Simulation summary

Formula; Space group; Theory; Result
C9H10ClNO5S; P-1; r²SCAN+rVV10; "electrons per atom (filled shells, C 2p) 2.7; band centre from the valence band top (filled shells, C 2p) -4.97 eV; electrons per atom (filled shells, H 1s) 0.6; band centre from the valence band top (filled shells, H 1s) -5.47 eV; electrons per atom (filled shells, O 2p) 4.6; band centre from the valence band top (filled shells, O 2p) -3.57 eV"
Sc4AsTe3; Cmmm, orthorhombic; r2SCAN meta-GGA; "electrons per atom (filled shells, Sc 3d) 1.9; band centre from the Fermi level (filled shells, Sc 3d) -2.81 eV; electrons per atom (filled shells, As 4s) 1.6; band centre from the Fermi level (filled shells, As 4s) -11.73 eV; electrons per atom (filled shells, As 4p) 4.1; band centre from the Fermi level (filled shells, As 4p) -3.64 eV"
La2MgCoTe; P4/mmm, tetragonal; r²SCAN+rVV10; "electrons per atom (filled shells, Te 5s) 1.7; band centre from the Fermi level (filled shells, Te 5s) -12.01 eV; electrons per atom (filled shells, Te 5p) 4.6; band centre from the Fermi level (filled shells, Te 5p) -3.77 eV"
Au3Sn2Sb2; C2/m, monoclinic; r²SCAN+rVV10; "electrons per atom (filled shells, Sb 5s) 1.8; band centre from the Fermi level (filled shells, Sb 5s) -9.43 eV; electrons per atom (filled shells, Sb 5p) 3.4; band centre from the Fermi level (filled shells, Sb 5p) -3.42 eV"
lanthanum zirconate (La2Zr2O7); C2/m, monoclinic; r2SCAN meta-GGA; "electrons per atom (filled shells, La 5d) 1.1; band centre from the valence band top (filled shells, La 5d) -1.97 eV; electrons per atom (filled shells, La 4f) 0.2; band centre from the valence band top (filled shells, La 4f) -1.10 eV; electrons per atom (filled shells, Zr 4d) 1.8; band centre from the valence band top (filled shells, Zr 4d) -2.17 eV"
Mo6Ga31; P-1, triclinic; r2SCAN meta-GGA; "electrons per atom (filled shells, Mo 4d) 5.7; band centre from the Fermi level (filled shells, Mo 4d) -2.90 eV; electrons per atom (filled shells, Ga 4s) 1.1; band centre from the Fermi level (filled shells, Ga 4s) -6.57 eV; electrons per atom (filled shells, Ga 4p) 1.9; band centre from the Fermi level (filled shells, Ga 4p) -4.09 eV"
Ba3Al2F12; Pnnm, orthorhombic; r2SCAN meta-GGA; "electrons per atom (filled shells, Ba 5p) 5.9; band centre from the valence band top (filled shells, Ba 5p) -8.82 eV; electrons per atom (filled shells, Al 3p) 0.5; band centre from the valence band top (filled shells, Al 3p) -4.00 eV; electrons per atom (filled shells, F 2p) 5.8; band centre from the valence band top (filled shells, F 2p) -2.12 eV"
BaSr3Ca9; Cc; r2SCAN meta-GGA; "electrons per atom (filled shells, Ba 5p) 6.0; band centre from the Fermi level (filled shells, Ba 5p) -14.42 eV"
Y4IrIn3; P4/mmm, tetragonal; r2SCAN meta-GGA; "electrons per atom (filled shells, Y 4d) 2.1; band centre from the Fermi level (filled shells, Y 4d) -2.28 eV; electrons per atom (filled shells, Ir 5d) 8.0; band centre from the Fermi level (filled shells, Ir 5d) -2.71 eV; electrons per atom (filled shells, In 5s) 1.2; band centre from the Fermi level (filled shells, In 5s) -5.82 eV"
HfNb2Ge2; P4/mbm, tetragonal; r2SCAN meta-GGA; "electrons per atom (filled shells, Ge 4p) 2.8; band centre from the Fermi level (filled shells, Ge 4p) -4.05 eV"
gamma-titanium monohydride; P42/mmc, tetragonal; r2SCAN meta-GGA; "electrons per atom (filled shells, Ti 3d) 3.0; band centre from the Fermi level (filled shells, Ti 3d) -1.72 eV; electrons per atom (filled shells, H 1s) 1.2; band centre from the Fermi level (filled shells, H 1s) -6.35 eV"
CaLaPd10; Pmmm, orthorhombic; r2SCAN meta-GGA; "electrons per atom (filled shells, La 5d) 1.8; band centre from the Fermi level (filled shells, La 5d) -2.70 eV; electrons per atom (filled shells, La 4f) 0.2; band centre from the Fermi level (filled shells, La 4f) -2.05 eV; electrons per atom (filled shells, Pd 4d) 9.3; band centre from the Fermi level (filled shells, Pd 4d) -2.60 eV"
SrAgIn; Imm2, orthorhombic; r2SCAN meta-GGA; "electrons per atom (filled shells, Ag 4d) 9.8; band centre from the Fermi level (filled shells, Ag 4d) -4.79 eV; electrons per atom (filled shells, In 5s) 1.5; band centre from the Fermi level (filled shells, In 5s) -5.37 eV; electrons per atom (filled shells, In 5p) 2.9; band centre from the Fermi level (filled shells, In 5p) -1.62 eV"
CuAl2Cl8; P21/c; r²SCAN+U+rVV10; "electrons per atom (filled shells, Cu 3d) 9.3; band centre from the valence band top (filled shells, Cu 3d) -3.30 eV; electrons per atom (filled shells, Al 3p) 1.5; electrons per atom (filled shells, Cl 3p) 5.4; band centre from the valence band top (filled shells, Cl 3p) -1.67 eV"
La2Au3; R-3m, rhombohedral; r2SCAN meta-GGA; "electrons per atom (filled shells, La 5d) 2.1; band centre from the Fermi level (filled shells, La 5d) -2.52 eV; electrons per atom (filled shells, La 4f) 0.2; band centre from the Fermi level (filled shells, La 4f) -2.27 eV; electrons per atom (filled shells, Au 5d) 9.6; band centre from the Fermi level (filled shells, Au 5d) -4.87 eV"
Rb2(OH)Br; P21/m, monoclinic; r²SCAN+rVV10; "electrons per atom (filled shells, Br 4p) 5.8; band centre from the valence band top (filled shells, Br 4p) -1.27 eV"